## hydroxylated m-HfO₂(1̄11) slab with 2.3 singly coordinated and 2.3 bridge-bonded OH groups per nm² of surface, N atom (bonded to 2 C and Hf; accepting an H bond from O; one of 2 alike) of intact adsorbed HfCp(NMe2)3, coverage = 0.76/nm2
r2SCAN ΔSCF on r2SCAN+rVV10 geometries results
remark: not checked against measurements
N 1s core-level shift (CLS) vs. N bonded to 2 C and Hf in gas-phase CpHf(NMe2)3, averaged over 3 such atoms: 0.26 eV
ΔBE_initial(N 1s) vs. N bonded to 2 C and Hf in gas-phase HfCp(NMe2)3, 3-atom mean: 1.23 eV
final-state (screening) part of the N 1s shift relative to N bonded to 2 C and Hf in gaseous HfCp(NMe2)3, a mean over 3 such atoms: -0.97 eV

## SiO₂-on-Si₃N₄ structure, N atom (bonded to 3 Si at 1.68 to 1.86 Å; 2.9 Å from the defect's centre; 6.3 Å into the amorphous Si3N4 from the other interface) at an N vacancy (charge -3; 6.2 Å into the amorphous Si3N4 from the interface) in a stack
r2SCAN ΔSCF on HSE06 geometries results
remark: atoms' shifts narrowly missed their lab check; one small model of the interface; not converged with the cell's size
N 1s CLS vs. the same atom with the defect absent: -2.54 eV